RPBE ΔSCF on r2SCAN+rVV10 geometries run on Mo(110) surface with a 1/2 ML (2×1) oxygen overlayer in threefold sites, O atom (bonded to H and O, and to Mo of the surface; donating an H bond to O) of intact adsorbed H2O2, coverage 0.89 per nm² (remark: not checked against measurements; at best metastable, as a reacted form is lower) finished: O 1s core-level shift relative to O bonded to H and O in gas-phase H2O2 (adsorbate-free surface's work function added) = -2.94 eV
HSE06 ΔSCF on r2SCAN geometries run on amorphous In-Zn mixed oxide with a molar In-to-Zn ratio of 1:1, O atom (of those within 4 Å) whose 1s level changes most at an O vacancy (charge +2) (remark: not checked against measurements; a learned potential made the glass; without the cell's charged background, about 0.2 eV higher per unit of positive charge; some sites aren't minima in HSE06; some sites include a lasting rearrangement of the glass) finished: mean shift in O 1s core-electron binding energy (ΔCEBE) across 16 sites, measured from the oxygen average in the defect-free film = 0.30 eV, lowest of 16 site-resolved oxygen 1s binding-energy shifts, with the oxygen mean in the defect-free film taken as zero = -0.70 eV, shift in O 1s core-electron binding energy (ΔCEBE) from the O average of the film without defects, maximum of 16 sites = 1.30 eV, chemical shift of the O 1s binding energy with respect to its average in the defect-free film, averaged over the 6 O atoms bound to 2 In and 2 Zn = 0.37 eV, chemical shift of the O 1s binding energy with respect to its average in the defect-free film, averaged over the 4 O atoms bound to 3 In and 1 Zn = 0.39 eV
LAK ΔSCF on r2SCAN geometries run on amorphous In-Ga-Zn oxide (In:Ga:Zn = 10:1:1), O atom (of those within 4 Å) whose 1s level changes most at an O vacancy (charge +2) (remark: not checked against measurements; a learned potential made the glass; without the cell's charged background, about 0.2 eV higher per unit of positive charge; some sites aren't minima in HSE06; some sites include a lasting rearrangement of the glass) finished: mean shift in O 1s core-electron binding energy (ΔCEBE) across 16 sites, measured from the oxygen average in the defect-free film = 0.43 eV, lowest of 16 site-resolved oxygen 1s binding-energy shifts, with the oxygen mean in the defect-free film taken as zero = -0.27 eV, shift in O 1s core-electron binding energy (ΔCEBE) from the O average of the film without defects, maximum of 16 sites = 1.16 eV, chemical shift of the O 1s binding energy with respect to its average in the defect-free film, averaged over the 3 O atoms bound to 3 In and 1 Zn = 0.45 eV, avg. ΔBE(O 1s) (6 sites bonded to 4 In, vs. mean O BE of the defect-free film) = 0.31 eV
PBEsol ΔSCF on HSE06 geometries run on SiO2/Si0.75Ge0.25(001) stack with the Si0.75Ge0.25 coherently strained to silicon, O atom (bonded to 2 Si at 1.62 to 1.64 Å with an angle of 133°; 3.4 Å from the defect's centre; 3.0 Å into the amorphous SiO2 from the interface) at an O vacancy (charge 0; 0.7 Å into the amorphous SiO2 from the interface) in a stack (remark: atoms' shifts narrowly missed their lab check; one small model of the interface; the alloy is an ordered stand-in) finished: XPS binding-energy shift of O 1s from the same atom's defect-free value = 0.00 eV, O 1s chemical shift due to initial-state effects, relative to the same atom in the defect-free system = 0.06 eV, final-state term of ΔE_B(O 1s) relative to the same atom in the defect-free model = -0.06 eV
PBEsol ΔSCF on r2SCAN+rVV10 geometries run on α-cristobalite SiO2(101) with 4.9 single silanols per nm², O atom (in C6H17HfN2O; bonded to H and Hf; accepting an H bond from O) of the adsorbed product of the step O-Hf(NEtMe)3* + H2O → O-Hf(NEtMe)2(OH)* + HNEtMe (earlier: Hf(NEtMe)4 binds at O-H and loses NEtMe as HNEtMe), coverage 0.61 per nm² (remark: not checked against measurements; the product may have lower forms) finished: oxygen 1s core-electron binding energy shift (ΔCEBE) from O bonded to 2 H in gaseous H2O = -2.77 eV
PBEsol ΔSCF on r2SCAN geometries run on monoclinic HfO2(010) between TiN(001) electrodes with 7.5 more O per nm², O atom (bonded to 4 Hf at 2.13 to 2.37 Å; 2.0 Å from the defect's centre; 4.5 Å into the monoclinic HfO2(010) from the electrode's outer plane) at an O vacancy (4.4 Å into the monoclinic HfO2(010) from the electrode's outer plane) in a stack (remark: atoms' shifts narrowly missed their lab check; one small model of the interface) finished: XPS binding-energy shift of O 1s from the same atom's defect-free value = 0.65 eV, O 1s chemical shift due to initial-state effects, relative to the same atom in the defect-free system = 0.74 eV, final-state term of ΔE_B(O 1s) relative to the same atom in the defect-free model = -0.09 eV
HSE06 ΔSCF on r2SCAN geometries run on amorphous In-Zn mixed oxide with a molar In-to-Zn ratio of 5:1, O atom (of those within 4 Å) whose 1s level changes most at an O vacancy (charge +2) (remark: not checked against measurements; a learned potential made the glass; without the cell's charged background, about 0.2 eV higher per unit of positive charge; some sites aren't minima in HSE06; some sites include a lasting rearrangement of the glass) finished: mean shift in O 1s core-electron binding energy (ΔCEBE) across 8 sites, measured from the oxygen average in the defect-free film = 0.41 eV, lowest of 8 site-resolved oxygen 1s binding-energy shifts, with the oxygen mean in the defect-free film taken as zero = -0.21 eV, shift in O 1s core-electron binding energy (ΔCEBE) from the O average of the film without defects, maximum of 8 sites = 0.84 eV
HSE06 ΔSCF run on nitrided SiO2 layer on the basal faces of 4H-SiC, O atom (bonded to 3 Si at 1.75 to 1.83 Å; 4.5 Å from the defect's centre; 3.3 Å into the amorphous SiO2 from the interface at the Si face (0001) of 4H-SiC) at an O vacancy (charge +2; 5.4 Å into the amorphous SiO2 from the interface at the Si face (0001) of 4H-SiC) in a stack (remark: atoms' shifts narrowly missed their lab check; one small model of the interface; atoms move off their sites) finished: core-level shift (CLS) of O 1s from its mean binding energy inside the pristine (defect-free) amorphous SiO2 = 2.79 eV
HSE06 ΔSCF on HSE06+D3(BJ) geometries run on amorphous HfO2 on single-layer MoS2, O atom (bonded to 4 Hf at 2.06 to 2.44 Å; 4.2 Å from the defect's centre; 4.0 Å into the amorphous HfO2 from the interface) at an O vacancy (charge +2; 6.1 Å into the amorphous HfO2 from the interface) in a stack (remark: atoms' shifts narrowly missed their lab check; one small model of the interface; includes a wider rearrangement of the stack) finished: XPS binding-energy shift of O 1s from the same atom's defect-free value = 0.89 eV
LAK ΔSCF on r2SCAN geometries run on amorphous InGaZnO4 (cooled at 270 K/ps), O atom (of a hydroxyl; neighbours In at 2.18 Å (which has 6 O), In at 2.23 Å (6 O); H at 0.992 Å; 0.99 Å from the defect) at interstitial H (charge -1; as a hydroxyl; nearest metals Zn at 2.6 Å, In at 2.6 Å, In at 2.7 Å, Ga at 3.0 Å and In at 3.4 Å) (remark: a learned potential made the glass; metals trap two of the electrons, and in HSE06 such forms are almost never as stable as charge +1; without the cell's charged background, about 0.2 eV higher per unit of positive charge) finished: O 1s chemical shift in binding energy, referenced to the average of all O sites in the defect-free film = 0.38 eV
r2SCAN ΔSCF run on cubic scandium sesquioxide [Ia-3], N-for-O substitution (NO), charge -1, atom: O with 4 Sc at 2.06 to 2.17 Å, 2.8 Å from the defect (remark: such values missed their lab check) finished: ΔE_B(O 1s) relative to the perfect crystal = -0.34 eV, initial-state O 1s binding-energy shift with respect to the pristine crystal = -0.32 eV, core-hole screening component of the oxygen 1s XPS chemical shift vs. the defect-free crystal = -0.02 eV
LAK ΔSCF on r2SCAN geometries run on amorphous Ga-Zn mixed oxide with a molar Ga-to-Zn ratio of 5:1, O atom (neighbours Ga at 1.88 Å (which has 5 O), Ga at 1.88 Å (4 O), Ga at 1.97 Å (5 O)), defect-free, quenched sample 1 (remark: not checked against measurements; a learned potential made the glass) finished: O 1s chemical shift in binding energy, referenced to the average of all O sites in the defect-free film = 0.32 eV